First-principles data

Calculations on a nanosheet of Ga2 Mn2 Se5 (bilayer, 0° twist, Se over deeper-lying Se) with rVV10 yield a theoretical electronic band gap of 0.00 eV.
With HSE06, we obtain for Hf1 Sn1 Te4 in P3m1, no. 156 ((1+1) SL) a theoretical electronic band gap of 0.00 eV.
With AK13, we obtain for Au1 C2 Rb1 in P42/mmc, no. 131 a theoretical electronic band gap of 3.18 eV.
Calculations on Au1 Ni1 Pt1 Zn1 in P4/mmm, no. 123 ((2+2) SL) with r2SCAN+SOC yield a theoretical electronic band gap of 0.00 eV.
With HSE06, we obtain for Ir2 Ni1 Si2 in P-3m1, no. 164 a theoretical electronic band gap of 0.00 eV.
With HSE06, we obtain for Ge1 Ru4 Si1 in Pmc21, no. 26 ((1+1) SL) a theoretical electronic band gap of 0.00 eV.
With PBEsol, we obtain for Cr3Cu in Pm-3n a theoretical electronic band gap of 0.00 eV.
Calculations on Mg1 Pt2 Ta1 in P4/mmm, no. 123 with r2SCAN yield a theoretical electronic band gap of 0.00 eV.
With r2SCAN-L, we obtain for Ge1 Ni2 Si1 Ti1 in P4/mmm, no. 123 ((2+2) SL) a theoretical electronic band gap of 0.00 eV.
With r2SCANh, we obtain for Al1 Cu2 Ga1 S4 in P2221, no. 17 ((2+2) SL) a theoretical electronic band gap of 2.40 eV.
With CAM-B3LYP, we obtain for Ag1 Cd1 Na1 S1 Se1 in P3m1, no. 156 ((1+1) SL) a theoretical electronic band gap of 3.14 eV.
Calculations on Ba3 S1 Te2 in P-3m1, no. 164 with HSE06 yield a theoretical electronic band gap of 2.33 eV.